First-principles data

Q: What does HSE06 + SOC give for Ag2 Hg1 S1 Sn1 Te3 [#8]?
A: The intrinsic carrier density at room temperature is 5.9e+14 cm⁻³, the intrinsic carrier density at 600 K is 1.4e+17 cm⁻³ and the intrinsic carrier density at 900 K is 1.4e+18 cm⁻³.

Q: What does r²SCAN + SOC give for Cs1 Cu1 S4 [#19] (remark: The holes are so heavy that they may hop rather than move in bands, which the calculation assumes)?
A: The intrinsic carrier density at 900 K is 8.8e+15 cm⁻³.

Q: What does r²SCAN + SOC give for Li3PrBi2 [P-3m1] (remark: The undoped crystal's own electrons and holes change the coefficient by 10 μV/K or more up to 10²⁰ per cm³ at 300 K, up to 10²⁰ at 600 K and up to 10²⁰ at 900 K, and the second set's often at heavier doping and lower temperature too. Those values, of which some even have their sign reversed, hang on the overlap, and on giving electrons and holes the same relaxation time. r2SCAN can close a real gap. In the DFT code and without spin-orbit coupling, HSE06 gives these bands no gap)?
A: The intrinsic carrier density at room temperature is 1.9e+20 cm⁻³, the intrinsic carrier density at 600 K is 2.2e+20 cm⁻³ and the intrinsic carrier density at 900 K is 2.7e+20 cm⁻³.

Task: estimate the r²SCAN + SOC result for Ag1 Nb1 O8 P2 [#12] (remark: The holes are so heavy that they may hop rather than move in bands, which the calculation assumes).
Answer: intrinsic carrier density at 900 K 1.3e+16 cm⁻³

Task: estimate the r²SCAN + SOC result for Bi1 In1 S2 Se1 [#11] (remark: The undoped crystal's own electrons and holes change the coefficient by 10 μV/K or more up to 10¹⁸ per cm³ at 900 K, and the second set's often at heavier doping and lower temperature too. Those values hang on the gap, and on giving electrons and holes the same relaxation time. r2SCAN usually makes a gap too narrow. HSE06 gives these bands a gap of 1.35 eV).
Answer: intrinsic carrier density at 600 K 4.9e+15 cm⁻³ and intrinsic carrier density at 900 K 3.2e+17 cm⁻³

Q: What does r²SCAN + SOC give for Se2 Tb1 Tl1 [#166]?
A: The intrinsic carrier density at 900 K is 1.6e+16 cm⁻³.

Q: What does HSE06 + SOC give for Bi4Te5S [Cm]?
A: The intrinsic carrier density at room temperature is 1.9e+18 cm⁻³, the intrinsic carrier density at 600 K is 1.2e+19 cm⁻³ and the intrinsic carrier density at 900 K is 3.3e+19 cm⁻³.

Q: What does r²SCAN + SOC give for CuCl-IV (remark: The undoped crystal's own electrons and holes change the coefficient by 10 μV/K or more up to 10¹⁸ per cm³ at 600 K and up to 10¹⁹ at 900 K, and the second set's often at heavier doping and lower temperature too. Those values, of which some even have their sign reversed, hang on the gap, and on giving electrons and holes the same relaxation time. r2SCAN usually makes a gap too narrow. HSE06 gives these bands a gap of 2.13 eV)?
A: The intrinsic carrier density at 600 K is 4.1e+16 cm⁻³ and the intrinsic carrier density at 900 K is 1.1e+18 cm⁻³.

Q: What does HSE06 + SOC give for In1 Sb1 Te3 [#160]?
A: The intrinsic carrier density at room temperature is 1.1e+18 cm⁻³, the intrinsic carrier density at 600 K is 1e+19 cm⁻³ and the intrinsic carrier density at 900 K is 3.2e+19 cm⁻³.

Task: estimate the HSE06 + SOC result for Cd2 Sb2 Sr1 [#164].
Answer: intrinsic carrier density at room temperature 1.7e+15 cm⁻³, intrinsic carrier density at 600 K 3e+17 cm⁻³ and intrinsic carrier density at 900 K 2.3e+18 cm⁻³

Q: What does HSE06 + SOC give for Ca1 N2 Sr1 Zn1 [#107]?
A: The intrinsic carrier density at 900 K is 5.9e+15 cm⁻³.

Task: estimate the r²SCAN + SOC result for TlSe-type In0.5Ga0.5Te (remark: The undoped crystal's own electrons and holes change the coefficient by 10 μV/K or more up to 10²⁰ per cm³ at 300 K, up to 10²⁰ at 600 K and up to 10²⁰ at 900 K, and the second set's often at heavier doping and lower temperature too. Those values, of which some even have their sign reversed, hang on the overlap, and on giving electrons and holes the same relaxation time. r2SCAN can close a real gap. HSE06 gives these bands a gap of 0.05 eV).
Answer: intrinsic carrier density at room temperature 2.6e+19 cm⁻³, intrinsic carrier density at 600 K 5.7e+19 cm⁻³ and intrinsic carrier density at 900 K 9.3e+19 cm⁻³